Q: What does PBEsol give for wurtzite ZnO co-doped with Na (16.7% of cation sites) and Ga (16.7% of cation sites) (zero pressure, single Zn32Na8Ga8O48 SQS realization, uniform (no nucleation or domain walls) switching through the layered hexagonal structure) (remark: not checked against measurements)?
A: The switching barrier is 76.3 meV per formula unit, the energy of the reversed state relative to the start, with the dopants left in place is -3.7 meV per formula unit and the spontaneous polarization (half the charge switched along c) is 82.3 μC/cm².